Computed values

According to HSE06 ΔSCF on r2SCAN+rVV10 geometries, an Al atom (in C2H5Al; bonded to 2 C, and to 2 O of the surface) of the adsorbed product of the step O-AlMe2* + O → O-AlMe(CH2)* + OH (earlier: AlMe3 monomer binds at O-H and loses Me as CH4) on hydroxylated α-Al2O3(0001) slab carrying 15.3 bridging OH groups per square nanometer of surface (adsorption density 0.73 nm⁻²) (remark: its lab check passed, but had no case like this; the product may have lower forms) has an Al 2p3/2 chemical shift referenced to the substrate's own Al 2p3/2 line of -0.22 eV. According to PBEsol ΔSCF on r2SCAN+rVV10 geometries, a surface Al atom (bonded to F and 3 N; 1.7 Å below the adsorbate-free surface's top heavy atom; one of 3 alike) beside intact adsorbed SiMe3(NMe2) on AlN(0001) with 75% F coverage relative to the top-layer Al sites (adsorption density 1.00 nm⁻²) (remark: its lab check passed, but had no case like this; the slab has an unscreened polarization field; the slab's own field lowers the top's lines by roughly 0.55 eV against the substrate's; a bond of the surface opens) has an Al 2p3/2 chemical shift referenced to the substrate's own Al 2p3/2 line of -0.45 eV. According to PBEsol ΔSCF on r2SCAN+rVV10 geometries, an Al atom (in C4H10AlO; bonded to O and C, and to 2 O of the surface) of the adsorbed product of the step O-H* + AlMe2(OiPr) → O-AlMe(OiPr)* + CH4 on amorphous Ta2O5 with 4.7 OH per nm² (coverage 0.79 per nm²) (remark: not checked against measurements; one small patch, and a learned potential made the glass; the surface is metastable, as it has a lower form; the product may have lower forms) has an Al 2p3/2 BE shift from Al coordinated to O and 2 C in dimethylaluminum isopropoxide (DMAI) vapor of -1.32 eV. At the RPBE ΔSCF on r2SCAN+rVV10 geometries level, an Al atom (bonded to 3 N, and to Ir of the surface) of intact adsorbed Al(NMe2)3 on uncovered (111) face of iridium (adsorption density 0.98 nm⁻²) (remark: not checked against measurements) shows a core-level Al 2p3/2 binding-energy shift (relative to Al bonded to 3 N in gaseous Al(NMe2)3, after adding the adsorbate-free surface's work function) of -0.73 eV. According to HSE06 ΔSCF on r2SCAN+rVV10 geometries, an Al atom (in CH3AlCl; bonded to C and Cl, and to 2 O of the surface) of reacted AlMe2Cl (split into CH3AlCl (on O) and C2H6 (with CH3 from the slab, with no bond to the surface)) on (101) surface of α-cristobalite SiO2 with OCH3 at a coverage of 4.9 nm⁻² (adsorption density 0.61 nm⁻²) (remark: not checked against measurements; other products may be lower) has a ΔEB(Al 2p3/2) relative to gaseous Me2AlCl (reference Al bound to 2 C and Cl) of -1.73 eV. At the PBEsol ΔSCF on r2SCAN+rVV10 geometries level, an Al atom (in C5H13AlO; bonded to 2 C and O, and to O of the surface) of reacted AlMe2(OiPr) (turned into C5H14AlO2 (with OH from the slab, on Si)) on (OH + H)/Si0.5Ge0.5(100) (Si–OH and Ge–H on each dimer, alternate sides of the row) (adsorption density 0.82 nm⁻²) (remark: not checked against measurements; one random arrangement of the alloy; other products may be lower) shows an Al 2p3/2 BE shift from Al coordinated to O and 2 C in dimethylaluminum isopropoxide (DMAI) vapor of -1.85 eV. According to PBEsol ΔSCF on r2SCAN+rVV10 geometries, an Al atom (in C2H6Al; bonded to 2 C, and to 3 Rh of the surface) of the adsorbed product of the step AlMe3 → AlMe2* + Me* on bare Rh(111) (coverage 1.01 per nm²) (remark: not checked against measurements; the product may have lower forms) has a core-level Al 2p3/2 binding-energy shift (relative to Al bonded to 3 C in gaseous AlMe3, after adding the adsorbate-free surface's work function) of -1.49 eV. According to PBEsol ΔSCF on r2SCAN+rVV10 geometries, an Al atom (bonded to O and 2 C, and to N of the surface) of intact adsorbed AlMe2(OiPr) on pristine GaN (10-10) facet (adsorption density 1.01 nm⁻²) (remark: not checked against measurements; at best metastable, as a reacted form is lower) has an Al 2p3/2 BE shift from Al coordinated to O and 2 C in dimethylaluminum isopropoxide (DMAI) vapor of -1.93 eV. According to RPBE ΔSCF on r2SCAN+rVV10 geometries, an Al atom (bonded to C and 2 Cl, and to Co of the surface) of intact adsorbed AlMeCl2 on clean CoSi2(111) surface with Si–Co–Si trilayer termination (adsorption density 0.91 nm⁻²) (remark: not checked against measurements; at best metastable, as a reacted form is lower) has a core-level Al 2p3/2 binding-energy shift (relative to Al bonded to C and 2 Cl in gaseous AlMeCl2, after adding the adsorbate-free surface's work function) of -2.83 eV. At the r2SCAN ΔSCF on r2SCAN+rVV10 geometries level, an Al atom (bonded to 4 W of the surface) of the adsorbed product of the step AlMe* → Al* + Me* (earlier: AlMe3 monomer dissociates at its bond to Me, then the fragment gives Me to the face) on uncovered (110) face of tungsten (adsorption density 0.88 nm⁻²) (remark: not checked against measurements; the product may have lower forms) shows a core-level Al 2p3/2 binding-energy shift (relative to Al bonded to 3 C in gaseous AlMe3, after adding the adsorbate-free surface's work function) of -2.84 eV, an initial-state part of the Al 2p3/2 shift (relative to Al bonded to 3 C in gaseous AlMe3, after adding the adsorbate-free surface's work function) of 1.36 eV and a final-state (screening) part of the Al 2p3/2 shift (relative to Al bonded to 3 C in gaseous AlMe3, after adding the adsorbate-free surface's work function) of -4.20 eV. According to PBEsol ΔSCF on r2SCAN+rVV10 geometries, an Al atom (bonded to 3 H and N, and to 3 Ru of the surface) of intact adsorbed AlH3(NMe3) on Ru(0001), with a full layer of H in fcc hollows (coverage 0.99 per nm²) (remark: not checked against measurements) has a core-level Al 2p3/2 binding-energy shift (relative to Al bonded to 3 H and N in gaseous AlH3(NMe3), after adding the adsorbate-free surface's work function) of -0.33 eV. At the PBEsol ΔSCF on r2SCAN+rVV10 geometries level, an Al atom (in C4H10AlO; bonded to O and C, and to 2 N and 2 Ti of the surface) of the adsorbed product of the step AlMe2(OiPr) → AlMe(OiPr)* + Me* on pristine TiN (100) facet (adsorption density 0.86 nm⁻²) (remark: not checked against measurements; the program warned about the relaxation's electronic state; the product may have lower forms) shows a core-level Al 2p3/2 binding-energy shift (relative to Al bonded to O and 2 C in gaseous AlMe2(OiPr), after adding the adsorbate-free surface's work function) of -2.53 eV. According to RPBE ΔSCF on r2SCAN+rVV10 geometries, an Al atom (in C2H5Al; bonded to C, and to 3 Pd of the surface) of reacted AlEt3 (split into C2H5Al (on Pd) and 2 × C2H5 (on Pd)) on uncovered (111) face of palladium (adsorption density 0.95 nm⁻²) (remark: not checked against measurements; other products may be lower) has a core-level Al 2p3/2 binding-energy shift (relative to Al bonded to 3 C in gaseous AlEt3, after adding the adsorbate-free surface's work function) of -1.46 eV. According to r2SCAN ΔSCF on r2SCAN+rVV10 geometries, an Al atom (bonded to 3 H and N, and to 3 Mo of the surface) of intact adsorbed AlH3(NMe3) on uncovered (110) face of molybdenum (adsorption density 0.89 nm⁻²) (remark: not checked against measurements; at best metastable, as a reacted form is lower) has a core-level Al 2p3/2 binding-energy shift (relative to Al bonded to 3 H and N in gaseous AlH3(NMe3), after adding the adsorbate-free surface's work function) of -0.64 eV, an initial-state part of the Al 2p3/2 shift (relative to Al bonded to 3 H and N in gaseous AlH3(NMe3), after adding the adsorbate-free surface's work function) of 2.34 eV and a final-state (screening) part of the Al 2p3/2 shift (relative to Al bonded to 3 H and N in gaseous AlH3(NMe3), after adding the adsorbate-free surface's work function) of -2.98 eV. According to r2SCAN ΔSCF on r2SCAN+rVV10 geometries, an Al atom (in CH3AlCl; bonded to C and Cl, and to 2 O of the surface) of the adsorbed product of the step O-H* + AlMe2Cl → O-AlMeCl* + CH4 on hydroxylated hexagonal La2O3(0001) (10.0 OH/nm²) (adsorption density 0.83 nm⁻²) (remark: not checked against measurements; one of several forms of this termination; the surface is metastable, as it has a lower form; the product may have lower forms; a little less sure, as it converged slowly) has a ΔEB(Al 2p3/2) relative to gaseous Me2AlCl (reference Al bound to 2 C and Cl) of -3.26 eV and a final-state relaxation contribution to the Al 2p3/2 BE shift with respect to the Al atom bonded to 2 C and Cl in the gas-phase dimethylaluminum chloride molecule of -1.27 eV. According to HSE06 ΔSCF on r2SCAN+rVV10 geometries, an Al atom (in C2H6Al; bonded to 2 C, and to 2 O of the surface) of the adsorbed product of the step AlMe3 → AlMe2* + Me* on clean wurtzite ZnO(10-10) (adsorption density 0.75 nm⁻²) (remark: not checked against measurements; the product may have lower forms) has an Al 2p3/2 core-level shift vs. Al bonded to 3 C in gas-phase Al(CH3)3 of -0.78 eV. According to HSE06 ΔSCF on r2SCAN+rVV10 geometries, an Al atom (in C4H10AlO; bonded to O and C, and to Cl of the surface) of reacted AlMe2(OiPr) (split into C4H10AlClO (with Cl from the slab, with no bond to the surface) and CH3 (on Si)) on Cl-terminated Si(111) (one Cl per top-layer Si atom) (adsorption density 0.87 nm⁻²) (remark: not checked against measurements; other products may be lower) has an Al 2p3/2 BE shift from Al coordinated to O and 2 C in dimethylaluminum isopropoxide (DMAI) vapor of 0.27 eV.